With rev-vdW-DF2, we obtain for SiI₃ adsorbed on the silicon-terminated (021) face of the C49 polymorph of TiSi₂ (a axis shortest, b axis longest) (remark: the surface itself rearranges; an adsorbate has partly split; some starts fell apart, so it may be short-lived) a shortest bond from adsorbate Si to surface Si of 2.42 Å, a shortest bond from adsorbate I to surface Si of 2.73 Å, a shortest bond from adsorbate I to surface Ti of 2.92 Å and a longest I-Si bond length within the adsorbate of 3.08 Å.
Calculations on SiH₃* on Ni/Si-terminated NiSi(111) with rev-vdW-DF2 yield a shortest bond from adsorbate Si to surface Si of 2.36 Å and a longest Si-H bond length within the adsorbate of 1.50 Å.
With rev-vdW-DF2, we obtain for SiH₂F on the Mo/Si-terminated (110) surface of tetragonal MoSi₂ a shortest bond from adsorbate Si to surface Si of 2.33 Å, a shortest bond from adsorbate Si to surface Mo of 2.57 Å, a shortest bond from adsorbate H to surface Mo of 1.84 Å, a F-Si bond length within the adsorbate of 1.63 Å and a longest Si-H bond length within the adsorbate of 1.70 Å.